Simulation summary

formula; symmetry; functional; result
CsV2F6; Imma, #74; r2SCAN; "crystal density 4.03 g cm⁻³; energy above the lowest-energy combination of other phases -44 meV atom⁻¹; cohesive energy of the solid 4.96 eV atom⁻¹; electronic DOS g(EF) 0.21 per eV per atom"
Co2PtO5; C2/c; r2SCAN; "max. atomic moment 0.06 μB; spontaneous magnetization 0.00 T; magnetic energy difference ΔE = E_other − EFM (lowest-energy other order) 18 meV per magnetic atom"
YRhP; Pnma; r2SCAN; "crystal density 7.19 g cm⁻³; energy above the lowest-energy combination of other phases 51 meV atom⁻¹; electronic DOS g(EF) 0.55 per eV per atom"
IrSbTe; P213, #198; HSE06; calculated bandgap 1.22 eV
SnWO4; I41md, #109; r2SCAN+U; magnetic moment 0.33 Bohr magnetons per atom
LiYS2; R-3m, #166; r2SCAN+rVV10; "crystal density 3.30 g cm⁻³; energy above the lowest-energy combination of other phases -51 meV atom⁻¹; cohesive energy of the solid 5.17 eV atom⁻¹"
Gd2Mg3Ru; P4/mmm; r2SCAN; atomic volume 24.0 A^3/atom
Rb4I3Br; R-3m, #166; the RPA on the volume (on PBEsol's orbitals); equilibrium volume V0 within the random phase approximation (RPA) 40.09 A^3/atom